At the r²SCAN with HSE06 band edges level, a titanium atom occupying a tantalum lattice site (Ti_Ta) in Sr₂RhTaO₆ (strontium rhodium tantalum oxide) (space group I4/m, #87) (in the growth regime where the defect forms most readily) (remark: further charges may be stable) shows a formation energy (charge 0, Fermi level at VBM) of 0.58 eV and a formation energy (charge -1, Fermi level at VBM) of 1.02 eV.
According to r²SCAN, Al on Sn's site next to Ta on Sn's site in rutile SnO2 (space group P42/mnm) has a relative energy of the most stable configuration found at 4.76 Å separation (q = 0, closest pair set to zero) of 0.19 eV.
According to r²SCAN, a (112)-oriented surface of La₂Ir₃PtAl₄ intermetallic (space group P4̄m2, #115) (top layer IrAl, then La₂IrPtAl₂) has a displacement of surface iridium atoms away from the middle of the slab of -0.37 angstrom and a displacement of surface aluminum atoms away from the middle of the slab of 0.05 angstrom.
At the r²SCAN level, the (010) surface of Y2CoB10 (space group Pbam) (ending in Y over 2 B and, on the other side, ending in B over B and B) shows an average surface energy of the two slab faces of 2.66 J m-2 and an azimuthally averaged mean surface stress (tensile > 0) of 0.4 N/m.
At the r²SCAN level, the dilute limit of Mn doping in ScNiSn intermetallic (space group P6̄2m, #189) (remark: it replaces Sc) shows a solution energy referenced to the solute chemical potential at saturation of 0.47 eV, a change in volume on solute incorporation of -4.0 Å³ per solute atom and an impurity moment μ_imp of 4.1 Bohr magnetons.
At the r²SCAN+rVV10 level, the (10-10) surface of Sc2BiSb (space group P63/mmc) (ending in Bi (out of Sc2Bi) over 2 Sc (out of Sc2Bi) and 2 Sb) shows a displacement of surface bismuth atoms away from the middle of the slab of -0.09 angstrom.
At the HSE06 level, Si vacancy in Cu2BeSiS4 (space group I-42m) (remark: further charges may be stable) shows a (3-/4-) thermodynamic transition level above the valence band edge of 2.11 eV and a (3-/4-) thermodynamic transition level below the conduction band edge of 0.60 eV.
According to r²SCAN with HSE06 band edges, Mg on In's site in Bi3In5S12 (space group C2/m) (site 2c at 0 0 0.5) (remark: further charges may be stable) has a (1+/1-) thermodynamic transition level above the valence band edge of 0.11 eV and a (1+/1-) thermodynamic transition level below the conduction band edge of 1.98 eV.
According to r²SCAN with HSE06 band edges, a carbon atom occupying an oxygen lattice site (C_O) in NdB₃O₆ (neodymium metaborate) (space group C2/c, #15) (8f site at (0.1, 0.31, 0.99)) (remark: further charges may be stable; 4f levels left out) has a (4+/2+) thermodynamic transition level above the valence band edge of 1.43 eV, a (4+/2+) thermodynamic transition level below the conduction band edge of 5.96 eV, a (2+/1+) thermodynamic transition level above the valence band edge of 2.81 eV, a (2+/1+) thermodynamic transition level below the conduction band edge of 4.57 eV, a (1+/0) thermodynamic transition level above the valence band edge of 3.07 eV and a (1+/0) thermodynamic transition level below the conduction band edge of 4.31 eV.
According to PBE0, S on O's site next to interstitial H in alpha-quartz SiO2 (space group P3221) (remark: the host may rearrange around S_O–H_i(+2)) has a (2+/1+) thermodynamic transition level above the valence band edge of 0.54 eV.
At the r²SCAN+rVV10 level, a (100)-oriented surface of SrSc₂Se₄ (strontium scandium selenide) (space group Pnma, #62) (top layer Sr, then Se) shows a half the trace of the surface stress tensor (tensile positive) of -0.1 N/m.
According to r²SCAN+rVV10 with HSE06 band edges, Si on Ga's site in Ag2InGaSe4 (space group I-4) has a (1+/0) thermodynamic transition level above the valence band edge of 1.17 eV and a (1+/0) thermodynamic transition level below the conduction band edge of 0.01 eV.
At the r²SCAN+rVV10 with HSE06 band edges level, an aluminum atom occupying a zinc lattice site (Al_Zn) in ZnBeTe₂ (zinc beryllium telluride) (space group Pmn2₁, #31) shows an emission linewidth at 300 K for hole capture by the -1 charge state of 0.42 eV.
At the r²SCAN with HSE06 band edges level, the silicon self-interstitial (Siᵢ) in sillimanite (Al₂SiO₅) (space group Pnma, #62) shows a number of unpaired electrons in the -4 charge state of 0.00.
At the DD-RSH-CAM level, a silicon-on-beryllium antisite (Si_Be) in CdBeSi₂P₄ (space group I4̄, #82) (remark: further charges may be stable) shows a (2+/1+) thermodynamic transition level above the valence band edge of 1.24 eV, a (2+/1+) thermodynamic transition level below the conduction band edge of 0.85 eV, a (1+/0) thermodynamic transition level above the valence band edge of 1.64 eV and a (1+/0) thermodynamic transition level below the conduction band edge of 0.45 eV.
According to DD-RSH-CAM, a selenium vacancy (V_Se) in Mg₃HgSe₄ (magnesium mercury selenide) (space group P4̄3m, #215) (remark: further charges may be stable) has a (2+/0) thermodynamic transition level above the valence band edge of 1.90 eV and a (2+/0) thermodynamic transition level below the conduction band edge of 1.14 eV.
At the r²SCAN level, a (011̄2)-oriented surface of Sr₃ZnPtO₆ (strontium zinc platinum oxide) (space group R3̄c, #167) (top layer O, then Sr and, on the other side, top layer O, then SrZn) shows an average surface energy of the two slab faces of 1.19 J m-2, an offset of occupied surface levels above the VB edge of 0.14 eV, a surface LUMO depth below the bulk conduction band minimum of 1.99 eV and an azimuthally averaged mean surface stress (tensile > 0) of 0.6 N/m.
According to r²SCAN with HSE06 band edges, a fluorine atom occupying a sulfur lattice site (F_S) in CdZnS₂ (cadmium zinc sulfide) (space group Pna2₁, #33) (Wyck. 4a, frac. coords. 0.07 0.61 0.64, most defect-favoring growth limit) has a formation energy (charge +1, Fermi level at VBM) of -0.74 eV and a formation energy (charge -1, Fermi level at VBM) of 3.60 eV.
According to r²SCAN with HSE06 band edges, C on N's site in GaAl3N4 (space group P-43m) has a number of unpaired electrons in the +1 charge state of 2, a number of unpaired electrons in the 0 charge state of 1 and a number of unpaired electrons in the -1 charge state of 0.00.
At the r²SCAN+rVV10 with HSE06 band edges level, a fluorine atom occupying a tellurium lattice site (F_Te) in Cd₈Te₇Se (space group F4̄3m, #216) (on the 24g position, fractional coordinates 0.5, 0.25, 0.25) shows a (1+/1-) thermodynamic transition level above the valence band edge of 1.11 eV and a (1+/1-) thermodynamic transition level below the conduction band edge of 0.29 eV.
At the HSE06 level, the (103) surface of Li2U3O7(PO4)2 (space group I41/amd) (ending in O over Li, UO3 (out of U2O5), O, P, O, UO2 (out of U2O5), O, OP and UO4, from the bulk band edges) shows a VBM depth below vacuum of 6.93 eV.
At the r²SCAN level, a (101̄)-oriented surface of AgSCN (silver(I) thiocyanate) (space group C2/c, #15) (top layer a half layer of Ag₂N₂, then C, from the bulk band edges) shows an E_vac − E_CBM of 3.00 eV.
At the r²SCAN level, a chlorine–gallium defect pair (Cl_O–Ga_Al) in alpha-aluminum oxide (space group R3̄c, #167) shows a (2+/1+) thermodynamic transition level above the valence band edge of -0.53 eV and a (1+/1-) thermodynamic transition level above the valence band edge of 5.84 eV.
At the r²SCAN level, a lanthanum–titanium defect pair (La_Hf–Ti_Hf) in HfZrO₄ (HZO) (space group Pc, #7) (alloy in an ordered configuration) (remark: the host may rearrange around La_Hf–Ti_Hf(+1)) shows a (1+/0) thermodynamic transition level above the valence band edge of 0.01 eV.
At the r²SCAN level, a magnesium–magnesium defect pair (Mg_Hf–Mg_Hf) in baddeleyite-type hafnia (remark: the host may rearrange around Mg_Hf–Mg_Hf(+1); a lower state of Mg_Hf–Mg_Hf(+1) may be missing; the host may rearrange around Mg_Hf–Mg_Hf(0)) shows a (1+/0) thermodynamic transition level above the valence band edge of -0.53 eV.
According to r²SCAN+rVV10 with HSE06 band edges, Mg on Ag's site in AgMgGaSe3 (space group Cm) (in the growth that favours it most) has a defect formation energy E^f for a mid-gap Fermi level of 0.26 eV.
According to r²SCAN, the (10-10) surface of Zr9Mo4B (space group P63/mmc) (ending in 2 Zr over 2 Zr) has a work function φ of 3.29 eV.
According to r²SCAN+rVV10 with HSE06 band edges, C₂H₁₀N₂O₆P₂Zn₂ (space group P2₁/c, #14) (remark: only lower bounds) has an n-type doping limit below the CBM of 2.95 eV.
At the r²SCAN+rVV10 with HSE06 band edges level, Sb vacancy in GaAlSb2 (space group R3m) (site 3a at 0 0 0.63) shows a (1-/2-) thermodynamic transition level above the valence band edge of 0.54 eV, a (1-/2-) thermodynamic transition level below the conduction band edge of 0.51 eV, a (2-/3-) thermodynamic transition level above the valence band edge of 0.63 eV and a (2-/3-) thermodynamic transition level below the conduction band edge of 0.42 eV.
According to r²SCAN, a small electron polaron in β-magnesium molybdate (space group C2/m, #12) has a trapping energy of 0.89 eV, a depth of the level below the bottom of the conduction band of 2.04 eV, an energy cost of the lattice distortion of 1.15 eV and an activation energy for hopping of 0.42 eV.
According to r²SCAN, the (101) surface of PtSe (space group P42/mmc) (ending in Se over 2 Pt, from the bulk band edges) has an E_vac − E_CBM of 5.45 eV.
According to HSE06, hydrogen at an interstitial site (Hᵢ) in zincblende SiGe (space group F4̄3m, #216) (alloy in an ordered configuration) has a spin magnetic moment in the +1 charge state of 0 Bohr magnetons and a spin magnetic moment in the -1 charge state of 0 Bohr magnetons.